Simulation summary

formula, space group, system, functional, remark, result
Ti6BP2, P-62m, -, HISS, -, mean density of states in a window of roughly ±0.4 eV centred on EF 0.272 states/eV per atom
rhombohedral ZrS₂, R3̄m, -, optB86b-vdW, -, electron effective mass 0.52 mₑ
tetradymite-type Sb₂SeTe₂, -, "Ti at the Sb position, 1 in 14", vdW-DF-C09, "doubtful: the moment doesn't fit the electron count, so bands are partly filled on this k-mesh", net spin magnetisation per cell 0.750 μB; max. atomic spin moment ms 0.694 μB
monoclinic Mo₃ReS₅Se₃, Cm, "neutral S vacancy (site 5 of 5), 24-atom cell", hybrid DFT (HSE06), -, mean density of states in a window of roughly ±0.4 eV centred on EF 0.289 states/eV per atom
orthorhombic IrNi₆Ag, Fmmm, -, DFT (PBEsol), -, mean density of states in a window of roughly ±0.4 eV centred on EF 1.540 states/eV per atom; spin polarization around the Fermi energy -37.59 %; max. atomic spin moment ms 0.587 μB
orthorhombic In₄HgSe₃(110) surface, Pmn2₁, 12.0 Å film, DFT (LDA), -, calculated direct band gap 0.335 eV
rhombohedral CaS₂O₆, R3, "two-dimensional structure, 1 layer", HSE06+D3, -, calculated direct band gap 7.733 eV
In4Al2P3Sb3, Cm, -, DFT (r2SCAN), -, lattice parameter a 7.447 Å; cell parameter along the b axis 4.315 Å; unit cell dimension c 21.17 Å; theoretical density 4.743 g/cm^3; mean nearest-neighbour distance 2.555 Å; avg. distance from Sb to its 4 NNs 2.736 Å
monoclinic VOF₃, P2₁/c, "two-dimensional structure, 1 layer", r2SCAN+D3(BJ), -, cleavage energy Ecl 0.21 J/m2
Ca2Cu4Ga3Si, P-4m2, "Au substituting for Cu (site 1 of 3), 12.5% Au", SOGGA, -, mean density of states in a window of roughly ±0.4 eV centred on EF 0.407 states/eV per atom
tetragonal ordered Ge₀.₃Si₀.₇, I4̄m2, "neutral Si vacancy (site 4 of 4), 50-atom cell, Si-rich", r2SCAN+rVV10, -, formation enthalpy 3.06 eV
monoclinic TiPtAg, P2/m, -, EAM (force field), -, atomic volume 16.4 Å³ per atom
cubic TiRhCo₄, F4̄3m, "Mg at the Ti position, 1 in 4", PBEsol+DMFT, -, largest long-lived d-shell local moment in the paramagnetic state 0.733 μB; largest instantaneous d-electron local moment 1.607 μB
V5S8, C2/m, -, PBEsol+DMFT, -, largest long-lived d-shell local moment in the paramagnetic state 2.122 μB; largest instantaneous d-electron local moment 2.499 μB
monoclinic CoRuP₂(001) surface, P2₁/m, 17.3 Å film, r2SCAN+rVV10, -, mean density of states in a window of roughly ±0.2 eV centred on EF 0.413 states/eV per atom
LaY2Cu2Al7, C2/m, "neutral Cu interstitial, 36-atom cell, from the pure elements", hybrid DFT (HSE06), doubtful: it includes the strain energy of another functional's geometry, formation enthalpy 2.45 eV